Task: estimate the DFT-r2SCAN result for Ga<sub>2</sub>Ti<sub>5</sub>ZrC<sub>2</sub> (space group Amm2).
Answer: mean distance from Zr to its 2 nearest neighbours 2.291 Å